DFT results

When CuAs (space group P6₃/mmc) is calculated with r²SCAN, the bulk modulus B0 is 113 GPa.
We ran r2SCAN+rVV10 on the (101) face of K₂CuCl₅ (space group I4mm) and found that its γ_surf is 0.21 J m⁻².
We ran strained cells' stresses (r2SCAN) on AgZn₃InS₅ (space group P1) and found that its P-wave modulus (AMSET input) is 99 GPa.
We ran r²SCAN on the (100) face of RaSc₂F₈ (space group C2/m) and found that its γ_surf is 0.36 J m⁻².